According to ωB97M-V//ωB97X-D3(BJ), gaseous ZrMeCl2 (name: dichloro(methyl)zirconium) (remark: not checked against measurements; a ground state's spin is unsure) has an AEA of 1.09 eV and a VDE (anion) of 1.14 eV.
According to LDA, NaCl-type GaN with 25% Zn and 12.5% Nb substitution on the cation sublattice (stress-free, one quasi-random Ga30Zn12Nb6N48 cell) (remark: the same calculation in HSE06 missed its lab check) has a calculated band gap (counting any defect levels) of 1.0 eV.
At the RPBE//rev-vdW-DF2 level, the reaction Ta(CH3NCH2)(N(CH3)2)4* → Ta(N(CH3)2)4* + CH3NCH2* on Al-terminated Al3Ta(110) (remark: this method puts whole depositions too far uphill) shows a reaction energy at infinite separation of the adsorbed species of -0.16 eV.
At the r2SCAN+rVV10 level, hydroxylated anatase-phase TiO2(001), 4.7 terminal OH per nm², after adsorbing 6.2 HF per nm² (1.28 nm² cell) (remark: a rebuilt layer, which a real surface needn't reach; from a provisional projection) shows an ICOHP(H-O), mean for added H bonded to 1 O of -9.02 eV and an ICOBI_avg (H–O) for added H with 1 H–O bonds of 0.73.
According to PBEsol on rescaled r2SCAN geometries, S migration by the interstitial mechanism in IrAl (space group Pm-3m) (remark: not checked against measurements; the real crystal is probably full of vacancies, unlike this ideal one; the small cell strains the interstitial, raising its energy; the small cell strains the saddle, raising its energy) has an Em (3D diffusion, without ZPE) of 0.75 eV and an activation energy for three-dimensional migration including r2SCAN zero-point energy of 0.74 eV.
According to ωB97X-D3(BJ), MoBr4 + Al(CH3)2Cl → MoBr3Cl + Al(CH3)2Br (gas-phase ligand exchange) has an internuclear separation of the reacting Mo–Br bond in the first reactant of 2.36 Å, a MBO(Mo–Br) for the reacting bond in the first reactant of 1.17, a Mo partial charge in the first reactant (Hirshfeld scheme) of 0.49 e, a separation between the Al and Cl atoms of the second reactant's reacting bond of 2.11 Å, a Mayer bond order of the reacting Al-Cl bond in the second reactant of 1.14 and a q(Al) (Hirshfeld, second reactant) of 0.58 e.
According to transition-state theory on PBEsol, a Rh monomer on W(211) (remark: the same calculation in r2SCAN+rVV10 missed its lab check on barriers) has a rate constant k_hop(25 °C) per path, second easiest direction of 1.8e-15 s⁻¹, a rate constant k_hop(100 °C) per path, second easiest direction of 4.5e-10 s⁻¹, a rate constant k_hop(250 °C) per path, second easiest direction of 0.00065 s⁻¹ and a rate constant k_hop(400 °C) per path, second easiest direction of 1.7 s⁻¹.
At the BEEF-vdW on rescaled rev-vdW-DF2 geometries level, one iodine atom incorporated on the titanium sublattice of Ti5Si3 at 1.1 Å below the Si/Ti-terminated (0001) face (remark: the same calculation in rev-vdW-DF2 missed its lab check on pure metals; metastable, as a structure with a displaced host atom lies over 1 eV lower) shows an I_Ti defect formation energy with chemical potentials fixed by gas-phase HI minus ½ H2 for I and the elemental solid for Ti of 4.62 eV and a segregation energy ΔE_seg referenced to a like site 3.8 Å beneath the surface (negative values favour this site) of -1.08 eV.
At the ωB97M-V//ωB97X-D3(BJ) level, H atom loss on electron ionization of gaseous V(O)H3 leaving a rearranged V(O)H2⁺ cation and 2 free electrons (remark: not checked against measurements; unsure, as CCSD(T) disagrees) shows a 0 K thermochemical threshold energy of 9.37 eV.
According to rev-vdW-DF2, Cl3 Sc1 (space group R-3, #148) (remark: not checked against measurements; has imaginary modes) has an E_f of -2.3 eV atom⁻¹. Measurements on Cl3 Sc1 (R-3) find a formation enthalpy of -925.1 kJ/mol, or -2.397 eV/atom (298 K).
According to PBEsol ΔSCF on r2SCAN+rVV10 geometries, a C atom (bonded to 3 C and Pt) of intact adsorbed Pt(MeCp)Me3 on clean Ir(111) surface (coverage 0.98 per nm²) (remark: not checked against measurements) has a core-level C 1s binding-energy shift (relative to C bonded to 3 C and Pt in gaseous Pt(MeCp)Me3, after adding the adsorbate-free surface's work function) of -0.40 eV.
At the RPBE//rev-vdW-DF2 level, CoF2 adspecies on the Si termination of CoSi2(111) (remark: the same calculation in rev-vdW-DF2 missed its lab check on binding energies; some starts fell apart, so it may be short-lived) shows a free energy of adsorption with harmonic vibrational contributions at 200 °C and 10 Pa of -0.89 eV, a free energy of adsorption with harmonic vibrational contributions at 300 °C and 10 Pa of -0.63 eV and a free energy of adsorption with harmonic vibrational contributions at 400 °C and 10 Pa of -0.38 eV.